Computed values

Q: What does r²SCAN give for TiCoPt (space group Cmcm)?
A: The density of states at the Fermi level is 0.54 per eV per atom.